DFT results

Task: estimate the r²SCAN+rVV10 result for Pd(111) on LaAlO3(11−20) (rhombohedral perovskite structure) (remark: this method failed a lab check: a work of adhesion's change between two substrates).
Answer: ideal work of separation 1.37 J m⁻², W_ad (capped at 2γ_metal) 1.37 J m⁻² and contact angle θ 106 °

Task: estimate the r²SCAN+rVV10 result for the tetragonal BaTiO3(110)/NbBO4(100) interface.
Answer: ideal work of separation 1.87 J m⁻², d_min (film–substrate) 2.01 Å and interface dipole barrier -2.15 eV

Task: estimate the r²SCAN+rVV10 result for the Sn(100)/Ta2Ni(101) interface.
Answer: ideal work of separation 3.14 J m⁻², d_min (film–substrate) 2.52 Å and work function of Sn minus that of Ta2Ni -0.48 eV

Q: What does r²SCAN+rVV10 give for the ZnSnSb2(110)/InGaSb2(100) [zincblende (110)] interface?
A: The work of separation W_sep is 1.26 J m⁻², the closest approach of atoms across the junction is 2.61 Å and the interface dipole potential step is 0.03 eV.

Task: estimate the r²SCAN+rVV10 result for the InGaP2(100) [zincblende (110)]/AlInP2(112) [zincblende (110)] interface, coincidence cell 4.
Answer: work of separation W_sep 1.95 J m⁻², closest approach of atoms across the junction 2.37 Å and interface dipole potential step 0.22 eV

Task: estimate the r²SCAN+rVV10 result for R-3m Ba3P2O8(0001) on Pnma LaFeO3(110).
Answer: ideal work of separation 1.04 J m⁻², d_min (film–substrate) 2.49 Å and interface dipole barrier -1.24 eV

Task: estimate the r²SCAN+rVV10 result for a Rh(111) coating on TiO2(110) (brookite structure) (remark: this method failed a lab check: a work of adhesion's change between two substrates).
Answer: ideal work of separation 1.24 J m⁻², W_ad (capped at 2γ_metal) 1.24 J m⁻² and contact angle θ 122 °

Task: estimate the r²SCAN+rVV10 result for R-3 NiTiO3(0001) on P-421m BaSe3(100).
Answer: ideal work of separation 0.50 J m⁻², d_min (film–substrate) 2.48 Å and interface dipole barrier 0.43 eV

Task: estimate the r²SCAN+rVV10 result for the Sb(0001)/NiSi2(111) interface.
Answer: ideal work of separation 0.68 J m⁻², d_min (film–substrate) 2.66 Å and work function of Sb minus that of NiSi2 -0.25 eV

Q: What does r²SCAN+rVV10 give for the Gd2BiO2(001)/Y3Ge5(011) interface?
A: The ideal work of separation is 2.01 J m⁻², the d_min (film–substrate) is 2.97 Å and the work function of Gd2BiO2 minus that of Y3Ge5 is -0.61 eV.

Task: estimate the r²SCAN+rVV10 result for the CaF2(110)/SrBi2O4(100) interface.
Answer: ideal work of separation 0.34 J m⁻², d_min (film–substrate) 2.56 Å and interface dipole barrier 0.24 eV

Task: estimate the r²SCAN+rVV10 result for the MnSe(100)/Na3PaF8(001) interface.
Answer: ideal work of separation 0.32 J m⁻², d_min (film–substrate) 2.09 Å and interface dipole barrier 2.61 eV

Task: estimate the r²SCAN+rVV10 result for a Pt3Sn(111) coating on TiO2(101) (anatase structure) (remark: this method failed a lab check: a work of adhesion's change between two substrates).
Answer: ideal work of separation 0.87 J m⁻², W_ad (capped at 2γ_metal) 0.87 J m⁻² and contact angle θ 119 °

Q: What does r²SCAN+rVV10 give for P4/mmm FePt(001) on Fm-3m TiC(100)?
A: The ideal work of separation is 3.52 J m⁻², the d_min (film–substrate) is 2.00 Å and the work function of FePt minus that of TiC is -0.09 eV.

Task: estimate the r²SCAN+rVV10 result for the LaPb3(100)/HfW2(100) interface.
Answer: ideal work of separation 2.75 J m⁻², d_min (film–substrate) 2.79 Å and work function of LaPb3 minus that of HfW2 -0.74 eV

Task: estimate the r²SCAN+rVV10 result for the Zr3Si(100)/tetragonal BaTiO3(100) interface (remark: this method failed a lab check: work of separation).
Answer: ideal work of separation 2.93 J m⁻²

Task: estimate the r²SCAN+rVV10 result for the YH2(110)/cubic CdS(110) interface (remark: this method failed a lab check: work of separation).
Answer: ideal work of separation 1.21 J m⁻²

Q: What does r²SCAN+rVV10 give for an AgMg(110) coating on B-terminated MgB2(10−14) (aluminium diboride type)?
A: The ideal work of separation is 1.63 J m⁻², the W_ad (capped at 2γ_metal) is 1.63 J m⁻², the contact angle θ is 61 ° and the interfacial spacing d is 1.34 Å.

Q: What does r²SCAN+rVV10 give for the Ta2C(0001)/K2PtS2(011) interface (remark: this method failed a lab check: work of separation)?
A: The ideal work of separation is 1.41 J m⁻².

Q: What does r²SCAN+rVV10 give for P63/mcm Ta5N6(0001) on P63/mmc Tl(0001)?
A: The ideal work of separation is 1.69 J m⁻², the d_min (film–substrate) is 2.89 Å and the work function of Ta5N6 minus that of Tl is 0.24 eV.

Task: estimate the r²SCAN+rVV10 result for the YNi2(110)/ZnTe(110) interface (remark: this method failed a lab check: work of separation).
Answer: ideal work of separation 2.07 J m⁻²

Q: What does r²SCAN+rVV10 give for the Ni3Ge(110)/Cr(110) interface?
A: The ideal work of separation is 4.41 J m⁻², the d_min (film–substrate) is 2.29 Å and the work function of Ni3Ge minus that of Cr is -0.60 eV.

Q: What does r²SCAN+rVV10 give for R-3m GeSb2Te4(0001) on R-3c InF3(01-12)?
A: The ideal work of separation is 0.12 J m⁻², the d_min (film–substrate) is 2.73 Å and the interface dipole barrier is -0.23 eV.

Q: What does r²SCAN+rVV10 give for Pm-3m AuZn(110) on I4/mmm NbGa3(112)?
A: The ideal work of separation is 2.36 J m⁻², the d_min (film–substrate) is 2.58 Å and the work function of AuZn minus that of NbGa3 is 0.64 eV.